YPt3As in I4mm by r²SCAN -> average Bader volume of Y 14.8 Å3, average Bader volume of Pt 20.3 Å3, average Bader volume of As 15.5 Å3